Calculated properties

Q: What does r²SCAN give for the 193Ir Mössbauer spectrum of Ir4AgB3 (Pmmm)?
A: The mean IS (vs. metallic Ir) is -0.50 mm/s.